At the HISS level, a Ga dangling bond backed by two As atoms and one O atom near the Al2O3 interface with the cation-terminated (001) face of In0.5Ga0.5As (0.3 Å into the In0.5Ga0.5As from interface 2, the lower cation-terminated (001) face of In0.5Ga0.5As against Al2O3, Fermi level at the VBM of In0.5Ga0.5As, against H2 molecules) (remark: one site in one model; its depth differs with its charge; not checked against measurements) shows a formation energy from the H-passivated site (charge -1) of 2.07 eV.
At the r²SCAN on r²SCAN+rVV10 geometries level, one Kr atom in HfO2 (amorphous) (bottleneck in one glass cell, ring composition 6 Hf + 6 O, center-to-nearest-atom distance 0.51 Å in the unperturbed host, shortest contact r(Kr···Hf) = 2.55 Å) (remark: not checked against measurements; a learned potential made the glass; bonds of the glass change; one of the path's saddles is unconfirmed, so the barrier may be too low; a lower path may be missing) shows a barrier to permeation (highest point of the easiest path through the glass, relative to the free gas) of 6.86 eV and a barrier to diffusion (highest point of the easiest path through the glass, relative to the lowest site) of 3.88 eV.
According to r²SCAN-D4//ωB97X-D3(BJ), the gas-phase dissociative ionization e⁻ + HfCp2H2 → HfCpH2 + Cp⁺ + 2 e⁻ (remark: not checked against measurements) has a thermochemical threshold energy at 0 K of 12.92 eV.
According to r²SCAN + transition-state theory with r²SCAN vibrations, Zr_Si-V_Si pair in ZrSi (Cmcm, No. 63) (remark: this method missed its lab check on diffusion in compounds) has a log10 of the defect's own diffusion coefficient in cm²/s at 300 °C (along c) of -23.8.
At the LAK ΔSCF on r²SCAN geometries level, a Zn atom (neighbours O at 1.86, 1.87 and 1.92 Å; nearest metal Zn at 3.08 Å; 2.21 Å from the defect) at an O vacancy (charge +2; the missing O was bonded to 1 In, 1 Ga and 1 Zn; nearest metals In at 2.1 Å, Zn at 2.2 Å, Ga at 2.4 Å, Zn at 2.9 Å and Zn at 3.0 Å) in a-InGaZnO4 (remark: not checked against measurements; a learned potential made the glass; without the cell's charged background, about 0.2 eV higher per unit of positive charge) shows a core-level Zn 2p binding-energy shift (relative to its element's mean in the defect-free film) of 0.50 eV.
At the PBEsol on HSE06 geometries level, a vacancy of Sr next to interstitial H in tetragonal SrTiO3 (I4/mcm) (charge 0, spin 1/2, about C1 symmetry, nucleus: Sr with 12 O at 2.56 to 2.93 Å, 2.93 Å from the atom with the most spin) (remark: this charge is never the stable one; some of the distortion may be the host's own; the isotropic part lacks core polarization) shows an isotropic ⁸⁷Sr hyperfine coupling a of 2.38 MHz and an axial ⁸⁷Sr hyperfine coupling b (A∥ = a + 2b) of -0.06 MHz.
According to rev-vdW-DF2, CH3NCH2CH(a) → CH3N(a) + CH2CH(a), NiSi(111), Ni/Si termination has a C-N distance in the transition state (breaking bond) of 2.04 Å, a magnitude of the transition state's imaginary frequency (rigid slab) of 461 cm-1, a net Bader charge on the adsorbate in the transition state of -1.96 e and a zero-point correction to the forward barrier of -0.09 eV.
At the RPBE + transition-state theory with r²SCAN vibrations level, the Li adatom on Li-terminated L12 Al3Li(100) (surface atoms displaced to the lowest-energy structure found in the as-cut cell) (remark: the same calculation in r2SCAN missed its lab check on pure metals' adatoms; this form of the face wouldn't be stable in equilibrium) shows a log10 of the defect's own diffusion coefficient in cm²/s at 300 °C of -3.8, a log10 of the surface mass-transport diffusivity δD in cm³/s at 100 °C (stoichiometric crystal) of -15.9, a log10 of the surface mass-transport diffusivity δD in cm³/s at 300 °C (stoichiometric crystal) of -13.8 and a log10 of the surface mass-transport diffusivity δD in cm³/s at 400 °C (stoichiometric crystal) of -13.3.
At the r²SCAN with HSE06 band edges level, a carbon atom occupying a zinc lattice site in wurtzite ZnO (under the most favourable growth conditions for the dopant, Δμ_C = 0 eV and Δμ_Zn = -0.99 eV relative to the elemental phases) (remark: not checked against measurements) shows a formation energy with Fermi level at valence band top (charge +2) of -1.11 eV and a formation energy with Fermi level in mid gap of 1.43 eV.
According to r²SCAN+rVV10//rev-vdW-DF2, Al(N(CH3)3) adsorbed on Co(0001) (remark: the same calculation in rev-vdW-DF2 missed its lab check) has a formation energy (against Al(s), CH4(g), NH3(g) and H2(g)) of 1.35 eV.
According to r²SCAN+rVV10 with HSE06 band edges, a tin atom occupying a sulfur lattice site in 2H-WS2 has a transition level above valence band (0/-1) of 0.67 eV, a transition level below conduction band (0/-1) of 0.91 eV, a transition level above valence band (-1/-2) of 1.13 eV and a transition level below conduction band (-1/-2) of 0.45 eV.
At the r²SCAN-D4//ωB97X-D3(BJ) level, the gas-phase dissociative electron attachment e⁻ + AlCl3(CO) → AlCl2(CO)⁻ (as loosely held pieces) + Cl (remark: not checked against measurements) shows a thermochemical threshold energy at 0 K of 3.24 eV.